DFT results

* S substitution for Al at the coincidence-lattice interface between IrAl(110) and O-terminated α-quartz SiO$_{2}$(0001), most stable site, one solute atom per 1.27 nm², matched at 10:6 surface cells, rotated by 0°, SiO2 strained by 1.4% and -0.6%: DFT (r2SCAN) (remark: an idealized interface, with no sites tried inside the SiO2; the partner has distorted; the host has moments that may be an artifact) shortest S-Ir distance from the solute 2.21 Å, shortest S-O distance from the solute 2.89 Å, Bader charge of the S solute -0.20 e, Voronoi volume of the S solute 17.8 Å3